Simulation summary

| Crystal | Space group | Case | Method | Remark | Result |
|---|---|---|---|---|---|
| Co3NiAl2 | Cm, no. 8 | - | HISS | - | calculated band gap 0.0 eV |
| ScHfAl4 | F-43m | - | r2SCAN meta-GGA | - | volume 17 Å³ per atom |
| Ni9AlSn2 | I4/mmm, no. 139 | I4/mmm order with 56% unlike pairs | GAM | doubtful: it includes the strain energy of another functional's geometry | formation energy -0.3 eV per atom |
| C3H6N8 | P-1, no. 2 | at 1 GPa | HSE06+D3(BJ) | doubtful: the cell isn't fully relaxed | calculated band gap 5.3 eV |
| Au4Ag3CdIn | P-1, no. 2 | P-1 order with 100% unlike pairs | DFT (PBEsol) | - | density 14.11 g/cm³; mean distance to the nearest neighbour 2.887 Å; lattice constant a 5.025 Å; lattice constant b 7.729 Å; lattice constant c 8.769 Å |
| W2VSnS8 | Imm2 | - | r2SCAN+rVV10 | - | density of states within about 0.4 eV of the Fermi level 0.207 states/eV per atom; spin polarisation near the Fermi level 34.18 %; largest spin moment on one atom 1.240 μB |
| Pb3CdTe4 | R-3m, no. 166 | +2.4% biaxial strain in the (0001) plane | GFN1-xTB (tight binding) | - | energy relative to the unstrained cell 6.603 meV/atom; mean in-plane stress, positive in tension 1.554 GPa |
| C4H3Cl2NS | P2_1/c, no. 14 | - | rVV10 | - | hole mass (harmonic mean over directions) 2.814 m_e |